Simulation summary

r2SCAN+rVV10 gives stannite CdCu₂SiTe₄ a volume of 28 Å³/atom.